According to r2SCAN+rVV10, cubic Au (111) grown on rhombohedral RbErS2 (0001), coincidence cell 2 has a closest atomic contact across the interface of 3.44 Å and an interfacial dipole energy of 3.41 eV.
According to r2SCAN+rVV10, Fm-3m Pb(100) on R32 Ga7Te10(01-12) has a closest atomic contact across the interface of 2.77 Å and an interfacial dipole energy of -1.14 eV.
At the r2SCAN+rVV10 level, tetragonal FePt (001) grown on tetragonal ZnGa2Se4 (001), coincidence cell 3 shows a closest atomic contact across the interface of 2.36 Å and an interfacial dipole energy of -0.420 eV.
At the r2SCAN+rVV10 level, hexagonal TaB2 (0001) grown on orthorhombic V2MoO8 (010) shows a closest atomic contact across the interface of 1.94 Å and an interfacial dipole energy of -1.95 eV.
According to r2SCAN+rVV10, orthorhombic BaPd (010) grown on cubic BAs (110) has a closest atomic contact across the interface of 2.72 Å and an interfacial dipole energy of -2.53 eV.
At the r2SCAN+rVV10 level, hexagonal WN (10-10) grown on trigonal Te (10-10) shows a closest atomic contact across the interface of 2.92 Å and an interfacial dipole energy of 0.443 eV.
At the r2SCAN+rVV10 level, tetragonal MoSi2 (001) grown on orthorhombic Ca3SiO (100), coincidence cell 2 shows a closest atomic contact across the interface of 2.46 Å and an interfacial dipole energy of 2.74 eV.
At the r2SCAN+rVV10 level, Fm-3m Cu(111) on P3121 GaPO4(0001) shows a closest atomic contact across the interface of 1.97 Å and an interfacial dipole energy of -1.41 eV.